| crystal | symmetry | functional | bulk modulus [GPa] |
|---|---|---|---|
| ScAuGa | P6̄2m | DFT (PBEsol) | 117 |